Calculated properties

When Zr diffusion in bulk bcc Mo is calculated with r2SCAN (remark: this method missed its lab check), the energy of the substitutional Zr above the most stable state of Zr there is 0.00 eV and the energy of the pair of substitutional Zr and a vacancy on Mo sites above the most stable state of Zr there is 2.87 eV. When Zr diffusion along the coincidence interface of Cu(111) with C-terminated 3C-SiC(-1-1-1) (matched at 13:9 surface cells, rotated by 13.9°, SiC strained by -1.4% and -1.4%) is calculated with RPBE (remark: the same calculation in r2SCAN missed its lab check; an idealized interface), the energy of the substitutional Zr above the most stable state of Zr there is 0.00 eV and the energy of the pair of substitutional Zr and a vacancy on Cu sites above the most stable state of Zr there is 0.08 eV.